Calculated properties

1. ZnAl₂Te₄ (zinc aluminum telluride) in I-4, no. 82, Te-on-Al antisite, site 2b at 0 0 0.5: r2SCAN+rVV10 with HSE06 band edges (remark: further charges may be stable) transition level ε(+1/0) measured from the VBM 0.82 eV, transition level ε(+1/0) measured down from the CBM 1.63 eV, transition level ε(0/-1) measured from the VBM 1.30 eV, transition level ε(0/-1) measured down from the CBM 1.14 eV, transition level ε(-1/-3) measured from the VBM 2.06 eV, transition level ε(-1/-3) measured down from the CBM 0.38 eV
2. MgNb₃O₈ in Cm, no. 8, (010) surface, top layer MgNb₃O₈, then MgNb₃O₈: DFT (r2SCAN) mean tensile surface stress (τ11 + τ22)/2 2.1 N/m